DFT results

With rVV10, we obtain for F8Ge2PbSn (P1) a mean distance from Pb to its 4 nearest neighbours of 2.460 Å.
With DFT-PBEsol, we obtain for Ge6PbSi4Sn (C222) a mean distance from Pb to its 4 nearest neighbours of 2.649 Å.
Calculations on Ge2PbSn (Pm) with DFT-r2SCAN yield a mean distance from Pb to its 4 nearest neighbours of 2.819 Å.
Calculations on GeN2OPb (Cm) with DFT-PBEsol yield a mean distance from Pb to its 4 nearest neighbours of 2.123 Å.
Calculations on Hf2N8PbSi3 (C2) with DFT-PBEsol yield a mean distance from Pb to its 4 nearest neighbours of 2.098 Å and a mean distance from Hf to its 4 nearest neighbours of 2.100 Å.
With DFT-r2SCAN, we obtain for GePbSi (Cm) a mean distance from Pb to its 4 nearest neighbours of 2.749 Å.
With DFT-PBEsol, we obtain for GePb3Si8 (Cm) a mean distance from Pb to its 4 nearest neighbours of 2.627 Å.